First-principles data

Calculations on cubic Au2CuSn (space group Fm-3m) (at 4 GPa) with r2SCAN yield a lattice parameter a of 6.498 Å, a mass density of 13.95 g/cm^3, an average nearest-neighbour interatomic distance of 2.814 Å, a smallest first-neighbour distance of copper of 2.814 Å, a longest Cu bond length in the first coordination shell of 2.814 Å and a volumetric strain of -3.338 %.
With HSE06, we obtain for triclinic Fe3AlInSi3 (space group P-1) a lattice parameter a of 4.566 Å, a b-axis lattice constant of 6.413 Å, a c-axis lattice parameter of 7.622 Å, a mass density of 6.494 g/cm^3, an average nearest-neighbour interatomic distance of 2.303 Å and a smallest first-neighbour distance of iron of 2.212 Å.